Rb$_{2}$GeTeO$_{6}$ (space group R3), gap: HSE06, wavelength: 589, thickness: 500 | PBE with spin-orbit coupling, by independent particles and with the shift to HSE06's gap, at long wavelengths | long-wave refractive index by independent particles with spin-orbit coupling 1.79 | long-wave birefringence by independent particles with spin-orbit coupling 0.035